Simulation summary

r²SCAN gives Sr2Au2Ge in C2/m, No. 12 a luminous transmittance of a 10 nm thick film of 38 %, a hyperbolic spectral bandwidth Δ(ħω) of 0.00 eV and an average imaginary part of the interband relative permittivity (800–2500 nm) of 30. r²SCAN gives La2CuAu in Pmn21, No. 31 a stiffness matrix element C11 of 89.5 GPa, a stiffness matrix element C12 of 45.7 GPa, a stiffness matrix element C13 of 49.4 GPa, a stiffness matrix element C22 of 80.6 GPa, a stiffness matrix element C23 of 56.9 GPa and a stiffness matrix element C33 of 90.6 GPa.